HSE gives sodium on the gallium site in wurtzite GaN (charge +1, spin 3/2, about C3v symmetry, nucleus: Na with 4 N at 2.22 to 2.23 Å, part of the defect, 2.23 Å from the atom with the most spin) (remark: the isotropic part lacks core polarization) a smallest-magnitude principal value of the ²³Na hyperfine tensor of -14.0 MHz, a ²³Na HFC principal value A<sub>i</sub> (middle in magnitude) of -14.0 MHz and a ²³Na HFC principal value A<sub>i</sub> (largest in magnitude) of -19.7 MHz.